Calculations on Pd3In2 in I4/mmm with DFT-PBEsol yield a theoretical E_gap of 0.00 eV. With M11, we obtain for orthorhombic BaCaCdSb2 in Cmc2_1 a theoretical E_gap of 5.35 eV. With DFT-PBEsol, we obtain for Ru2CoNi2 in C2/m a theoretical E_gap of 0.00 eV. Calculations on monoclinic SrTiP2O8 in C2/m with r²SCAN+D3(BJ) yield a theoretical E_gap of 3.07 eV. In the lab, SrTiP2O8 (phase not stated) shows an optical gap of 3.6 eV (UV absorption edge, UV-Vis absorption).